rSCAN predicts that a Br dopant on an O site in 3R-GaAgO2 (1 out of 14) has a calculated widest gap near the Fermi level of 0.799 eV and a calculated gap between filled and empty levels of 0.000 eV. Experimentally, undoped GaAgO2 (α, delafossite, R-3m) has a band gap of 2.38 eV.
HISS predicts that FeRaTeO6 [P312] has a calculated widest gap near the Fermi level of 3.999 eV, a calculated gap between filled and empty levels of 3.999 eV and a largest spin moment on one atom of 1.932 μB.
HSE06+D3(BJ) gives neutral interstitial N in CaB2N4H16 [C2/m] (69 atoms/cell) a calculated widest gap near the Fermi level of 4.366 eV, a calculated gap between filled and empty levels of 2.061 eV, a net spin moment of the cell of 1 μB and a largest spin moment on one atom of 0.093 μB.
r²SCAN+D3(BJ) gives a Hg dopant on an Al site (next to 1 As and 3 P) in Al3In2P2As3 [Cm] (1 out of 15) a calculated widest gap near the Fermi level of 1.703 eV and a calculated gap between filled and empty levels of 0.000 eV.
PBEsol predicts that K2H2AlOF5 [Cmcm] has a calculated widest gap near the Fermi level of 5.938 eV and a calculated gap between filled and empty levels of 5.938 eV.
HISS gives Ga substituting for Ge in ZnGeO3 [Pnma] (1 in 8) a calculated widest gap near the Fermi level of 4.679 eV, a calculated gap between filled and empty levels of 0.147 eV, a net spin moment of the cell of 1 μB and a largest spin moment on one atom of 0.224 μB.
HSE06 gives a neutral H interstitial in Al8P6AsSb [Amm2] (32 atoms/cell) a calculated widest gap near the Fermi level of 1.563 eV and a calculated gap between filled and empty levels of 0.000 eV.
HSE06 predicts that a neutral As-site vacancy (next to 4 Mg) in cesium magnesium cadmium arsenide (CsMg2Cd2As3) [P4mm] (32 atoms/cell) has a calculated widest gap near the Fermi level of 1.111 eV and a calculated gap between filled and empty levels of 0.000 eV.
HISS gives a nanosheet of MoW3S4Te4 a calculated widest gap near the Fermi level of 1.925 eV and a calculated gap between filled and empty levels of 1.925 eV.
LAK predicts that a neutral O-site vacancy (site 11 of 11) in barium titanium oxide (BaTi5O11) [P21/c] (68 atoms/cell) has a calculated widest gap near the Fermi level of 2.505 eV and a calculated gap between filled and empty levels of 0.689 eV.
HSE06 predicts that chalcopyrite InCuSe2 has a calculated widest gap near the Fermi level of 0.762 eV and a calculated gap between filled and empty levels of 0.762 eV. In the lab, it shows a band gap of 1.02 eV (chalcopyrite, approximate).
DD-r²SCANH gives a neutral S vacancy (site 1 of 3) in Pb3SnS4 [Pmn21] (32-atom cell) a calculated widest gap near the Fermi level of 0.714 eV and a calculated gap between filled and empty levels of 0.714 eV.